Calculated properties

Task: estimate the MACE-MPA-0 (machine-learned potential) result for monoclinic Ru<sub>3</sub>RhCo<sub>2</sub>Al<sub>6</sub> intermetallic (P2/m).
Answer: formation energy per atom -0.72 eV per atom